First-principles data

Task: estimate the PET-OMat-S+D3(BJ) (machine-learned potential) result for Ga5P4As (space group Imm2, orthorhombic).
Answer: lowest ω_opt(Γ) (< 0 if imaginary) 70.27 cm⁻¹, κ_l,avg (300 K) 41.28 W/mK and isotropic average of the lattice thermal conductivity tensor at 300 K in the absence of isotopic disorder 42.87 W/mK